DFT results

## Cl on S's site with added H near the interface of amorphous HfO2 on monolayer MoS2, located in the single layer of MoS<sub>2</sub>, 1.3 Å off interface #1
r2SCAN+rVV10 results
remark: one site in one model; not checked against measurements
binding energy (positive if bound) relative to interstitial H 0.2 Å into the amorphous HfO2 (Fermi level at the VBM of monolayer MoS2): -0.12 eV
binding energy (positive if bound) relative to interstitial H 0.2 Å into the amorphous HfO2 (Fermi level at mid-gap of monolayer MoS2): -0.12 eV